Computed values

We ran PBE on ZrMn6Si6 (space group P6/mmm) and found that its formation energy is -0.49 eV atom⁻¹.
When ordered Ga0.5Al0.5P0.5Sb0.5 (space group P3m1) is calculated with LDA, the formation energy is -0.20 eV atom⁻¹.
When ordered CdSe0.4Te0.6 (space group R3m) is calculated with PET-OMAD-S (machine-learned potential), the formation energy is -0.44 eV atom⁻¹.
We ran MACE-MPA-0 (machine-learned potential) on CoAlNi (space group P3m1) and found that its formation energy is -0.16 eV atom⁻¹.
When HfGe2SiO8 (space group Pmmm) is calculated with r2SCAN (remark: doubtful: it includes the strain energy of another functional's geometry), the formation energy is -2.47 eV atom⁻¹.
We ran PBE on HfSiC2 (space group P-4m2) and found that its formation energy is 0.02 eV atom⁻¹.
We ran PBE+D4 on Hg2PCl (space group P3m1) and found that its formation energy is -0.12 eV atom⁻¹.
When CaCrO4 (space group I41/amd) is calculated with RPBE, the formation energy is -2.35 eV atom⁻¹. Experiment gives CaCrO4 (I41/amd) a formation enthalpy of -1379 kJ/mol, or -2.382 eV/atom (298.15 K).
We ran r2SCAN on ZrSi3O8 (space group Cmmm) and found that its formation energy is -2.89 eV atom⁻¹.
We ran LDA on MgCu3S4 (space group P4mm) (remark: doubtful: it includes the strain energy of another functional's geometry) and found that its formation energy is -0.29 eV atom⁻¹.
We ran PBEsol on In2Sb2AlP5 (space group Cm) and found that its formation energy is 0.01 eV atom⁻¹.
We ran PBE+U on NaAlV3O8 (space group Cm) and found that its formation energy is -2.62 eV atom⁻¹.
When WNbO4 (space group P-421m) is calculated with PBE, the formation energy is -2.19 eV atom⁻¹.
We ran r2SCAN on TiZn (space group R-3m) (remark: doubtful: it includes the strain energy of another functional's geometry) and found that its formation energy is -0.03 eV atom⁻¹.
When LaCeCu2Sn2 (space group P-6m2) is calculated with PET-OMat-S (machine-learned potential), the formation energy is -0.54 eV atom⁻¹.
When InGaPAs (space group P3m1) is calculated with RPBE+D3 (remark: doubtful: it includes the strain energy of another functional's geometry), the formation energy is -0.29 eV atom⁻¹.
When Pt2AgCu5 (space group Cmmm) is calculated with SevenNet-l3i5 (machine-learned potential), the formation energy is -0.11 eV atom⁻¹.
We ran PBE on Al2Cu (space group P4/mmm) and found that its formation energy is -0.04 eV atom⁻¹. Experiment gives Al2Cu (θ, I4/mcm) a formation enthalpy of -40.2 kJ/mol, or -0.139 eV/atom.
We ran PBEsol on InAlO3 (space group R32) and found that its formation energy is -2.39 eV atom⁻¹.
We ran AM05 on B2 CoAl (space group Pm-3m) and found that its formation energy is -0.63 eV atom⁻¹. Experiment gives it a formation enthalpy of -26.4 kcal/mol (298 K).
We ran RPBE on Ge3Si (space group P-4m2) (remark: doubtful: it includes the strain energy of another functional's geometry) and found that its formation energy is 0.02 eV atom⁻¹.
We ran PET-OMat-S (machine-learned potential) on Ti2TaAlRu4 (space group P4/mmm) and found that its formation energy is -0.72 eV atom⁻¹.
We ran PBE on Al7P4As3 (space group R3m) (R3m order with 29% unlike pairs) and found that its formation energy is -0.56 eV atom⁻¹.
We ran r2SCAN on In2GaAs3 (space group Imm2) and found that its formation energy is -0.40 eV atom⁻¹.